Computed values

amorphous InGaZnO4 (cooled at 3 K/ps), In atom (bonded to 5 O; 3.61 Å from the defect) at an O vacancy with one H 3.4 Å away (charge -1; as H on metal; the missing O was bonded to 2 Ga and 2 Zn; the metals nearest to the vacant site are Zn at 1.3 Å, Zn at 1.6 Å, Ga at 2.3 Å, In at 2.8 Å and Ga at 3.2 Å); DFT-r2SCAN (remark: such values missed their lab check, which had only other elements; a learned potential made the glass; it may ionize in a larger cell; metals trap two of the electrons, and in HSE06 such forms are almost never as stable as charge +1); quadrupole coupling C_Q of ¹¹⁵In: 217 MHz; field-gradient asymmetry η: 0.54
amorphous oxide with a metal composition of In:Ga:Zn = 5:1:6, In atom (bonded to 5 O; to 6 O without the defect; 2.69 Å from the defect) at an O vacancy holding two H (charge +2; as one H on metal and a hydroxyl; the missing O was bonded to 2 In and 1 Ga; nearest metals Ga at 1.8 Å, In at 2.3 Å, In at 2.4 Å, Zn at 3.4 Å and Zn at 3.7 Å); LAK on r²SCAN geometries (remark: such values missed their lab check, which had only other elements; a learned potential made the glass); quadrupole coupling C_Q of ¹¹⁵In: 124 MHz
indium zinc oxide (amorphous, 2 In per 1 Zn), In atom (bonded to 6 O; 3.94 Å from the defect) at interstitial H (charge +1; as a hydroxyl; nearest metals Zn at 2.4 Å, Zn at 2.5 Å, In at 2.6 Å, Zn at 2.6 Å and Zn at 3.0 Å); DFT-r2SCAN (remark: such values missed their lab check, which had only other elements; a learned potential made the glass); quadrupole coupling C_Q of ¹¹⁵In: -232 MHz; field-gradient asymmetry η: 0.31
amorphous oxide with a metal composition of In:Ga:Zn = 3:2:1, In atom (bonded to 5 O; 3.54 Å from the defect) at interstitial H (charge -1; as H on metal; nearest metals Ga at 1.7 Å, Zn at 1.7 Å, Ga at 2.4 Å, In at 2.9 Å and In at 2.9 Å); LAK on r²SCAN geometries (remark: such values missed their lab check, which had only other elements; a learned potential made the glass; usually not the lowest form at this charge); quadrupole coupling C_Q of ¹¹⁵In: 262 MHz